DFT results

| compound | symmetry | case | method | result |
|---|---|---|---|---|
| CsPt2Se3 | R-3m | - | r2SCAN+rVV10 | lowest optical vibration at Γ 40 cm⁻¹; highest vibration at Γ, with the longitudinal shift 231 cm⁻¹ |
| SrPd9P3Te2 | P63/mmc | - | r²SCAN | density 8.18 g/cm³; cohesive energy 4.13 eV/atom; states at Fermi level 0.524 per eV per atom |
| HfZrTc intermetallic | I4mm | - | r²SCAN | formation energy -0.3 eV/atom |
| potassium palladium hydride (KPdH2) | P4/mmm | - | r2SCAN+rVV10 | magnetic moment 0.0 μB/atom |
| GaNaSSe | Ima2 | - | r2SCAN+rVV10 | formation energy -1.0 eV/atom |
| potassium copper selenide (KCu6Se6) | Fmmm | wavelength: 633, thickness: 10 | r2SCAN, from the optical spectrum | plasma energy of the free electrons 2.98 eV |
| silver boride (AgB2) | P6/mmm | - | GGA-PBEsol | formation energy 0.5 eV/atom |
| Ag2HgSI2 | Cmc21 | - | r2SCAN with spin-orbit coupling | Rashba coefficient of the conduction edge in r2SCAN 0.05 eV Å; share of the conduction edge's spins on one axis in r2SCAN 91 %; overall share of the conduction edge's spins on one axis in r2SCAN 91 %; valley splitting of the valence edge in r2SCAN 0.000 meV |